First-principles data

Stillinger-Weber (force field) predicts that zinc-blende ZnS (F-43m) (-3.6% biaxial strain in the (001) plane) has a lowest optical phonon at the zone centre (negative if imaginary) of 472.7 cm⁻¹.